Within HSE06 on r2SCAN geometries, 4H-SiC:Cd (P63mc, [Cd] = 1.3×10²¹ cm⁻³, 2.78% of Si sites) (neutral impurity under periodic boundary conditions, hexagonal-layer site surrounded by 4 C, site-symmetry group 3m, cell held at the undoped r2SCAN lattice, without spin-orbit coupling) (remark: not checked against measurements; another form is close in energy, and other methods may prefer it; the valence band edge is ill-defined) is found to have a theoretical mean energy of the majority-spin impurity band in the gap (above the valence band edge) of 0.19 eV, a theoretical bottom of the majority-spin impurity band in the gap (above the valence band edge) of 0.15 eV, a theoretical top of the majority-spin impurity band in the gap (above the valence band edge) of 0.31 eV, a filling of the majority-spin impurity band in the gap of 100 %, a share on Cd of the majority-spin impurity band in the gap of 14 % and a share on Cd's neighbors of the majority-spin impurity band in the gap of 36 %.
Within LAK on r2SCAN geometries, c-BN:Cd (F-43m) with Cd_B on 3.12% of B sites, 2.7×10²¹ cm⁻³ (periodic neutral impurities, r2SCAN lattice of the undoped host, spin-orbit coupling neglected) (remark: not checked against measurements; the valence band edge is ill-defined) is found to have a theoretical mean energy of the majority-spin impurity band in the gap (above the valence band edge) of 0.47 eV, a theoretical bottom of the majority-spin impurity band in the gap (above the valence band edge) of 0.37 eV, a theoretical top of the majority-spin impurity band in the gap (above the valence band edge) of 0.63 eV, a filling of the majority-spin impurity band in the gap of 100 %, a share on Cd of the majority-spin impurity band in the gap of 19 % and a share on Cd's neighbors of the majority-spin impurity band in the gap of 41 %.